DFT results

With LDA, we obtain for ML CuInP2S6 (CuInP2S6 prototype) (ε_biaxial = -2%, optimized from a polar input structure, P along +z) (remark: the same calculation in r2SCAN+rVV10 missed its lab check) a height of the mobile cation above the layer's middle of 1.381 Å.